Simulation summary

| Crystal | Method | Remark | Result |
|---|---|---|---|
| ZnSnP₂ (100) [I4̄2d] covered by ZnGeAs₂ (100) [I4̄2d], coincidence cell 2 | r2SCAN+rVV10 | not checked against measurements | VBO (ZnGeAs₂ − ZnSnP₂) 0.37 eV; CBO (ZnGeAs₂ − ZnSnP₂) -0.32 eV |
| F-43m AlSb(110) on I-42d AgInSe2(110), fit 4 | HSE06 | this method missed its lab check | VBO (AlSb − AgInSe₂) 0.94 eV; CBO (AlSb − AgInSe₂) 1.61 eV |
| SiC (110) [F4̄3m] covered by YF₃ (010) [Pnma] | r2SCAN+rVV10 with HSE06 band edges | - | VBO (YF₃ − SiC) -5.63 eV; CBO (YF₃ − SiC) 2.46 eV |
| F-43m InP(110) on I-42d CuAlTe2(110) | HSE06 | - | VBO (InP − CuAlTe₂) -0.52 eV |
| 6H SiC (101̄0) covered by MgO (100) [Fm3̄m] | r2SCAN+rVV10 | this method missed its lab check | VBO (MgO − SiC) -0.97 eV; CBO (MgO − SiC) 2.45 eV |
| BN (110) [F4̄3m] covered by NiF₂ (100) [P4₂/mnm] | r2SCAN+rVV10 with HSE06 band edges | - | VBO (NiF₂ − BN) -1.68 eV; CBO (NiF₂ − BN) -1.48 eV |
| BiAlO₃ (112̄0) [R3c] covered by ErNiSb (110) [F4̄3m] | r2SCAN+rVV10 with HSE06 band edges | 4f levels left out | VBO (ErNiSb − BiAlO₃) 2.77 eV |
| CuBr (100) [F4̄3m] covered by ZnGeAs₂ (100) [I4̄2d], coincidence cell 2 | r2SCAN+rVV10 with dielectric-dependent hybrid r2SCAN band edges | not checked against measurements | VBO (ZnGeAs₂ − CuBr) 0.59 eV; CBO (ZnGeAs₂ − CuBr) -1.11 eV |
| Na₂S₅ (110) [Pnma] covered by WSe₂ (0001) [P6₃/mmc] | r2SCAN+rVV10 with HSE06 band edges | - | VBO (WSe₂ − Na₂S₅) 0.20 eV; CBO (WSe₂ − Na₂S₅) -1.16 eV |
| P21/m ZrSe3(001) on P63/mmc Li3As(0001) | r2SCAN+rVV10 with HSE06 band edges | - | VBO (ZrSe₃ − Li₃As) -0.30 eV; CBO (ZrSe₃ − Li₃As) -0.43 eV |
| AgAlS₂ (110) [I4̄2d] covered by ZnSiAs₂ (110) [I4̄2d], coincidence cell 2 | HSE06 | this method missed its lab check | VBO (ZnSiAs₂ − AgAlS₂) 1.12 eV; CBO (ZnSiAs₂ − AgAlS₂) -0.37 eV |
| Fddd RuGa2(001) on Fm-3m GeTe(111) | r2SCAN+rVV10 with HSE06 band edges | - | VBO (RuGa₂ − GeTe) 0.33 eV; CBO (RuGa₂ − GeTe) 0.64 eV |
| Si₃Ge (112) [P4̄m2] [diamond structure (110)] covered by CuCl (110) [F4̄3m] | HSE06 | this method missed its lab check | VBO (CuCl − Si₃Ge) -0.95 eV; CBO (CuCl − Si₃Ge) 0.57 eV |
| P42/n Ag4SiO4(110) on P42/mnm MgTa2O6(101) | r2SCAN+rVV10 with HSE06 band edges | - | VBO (Ag₄SiO₄ − MgTa₂O₆) 2.35 eV; CBO (Ag₄SiO₄ − MgTa₂O₆) -0.30 eV |
| RbHoSe₂ (101̄4) [R3̄m] covered by LuNiSb (110) [F4̄3m] | r2SCAN+rVV10 with HSE06 band edges | 4f levels left out | VBO (LuNiSb − RbHoSe₂) 1.74 eV; CBO (LuNiSb − RbHoSe₂) -0.48 eV |
| MoS₂ (0001) [P6₃/mmc] covered by BN (0001) [P6₃/mmc] | r2SCAN+rVV10 with HSE06 band edges | - | VBO (BN − MoS₂) -0.55 eV; CBO (BN − MoS₂) 3.52 eV |